DFT results

At the DFT-PBEsol level, tetragonal Ba3Sn2Te7 (I4/mmm) (at 0.5 gigapascals) shows a lattice parameter a of 5.541 angstrom, a c-axis lattice parameter of 27.89 angstrom, a density of 5.984 g/cm3, an average distance from each atom to its closest neighbor of 3.003 angstrom, a minimum first-shell distance around Te of 2.730 angstrom and a maximum first-shell bond length around tellurium of 3.138 angstrom.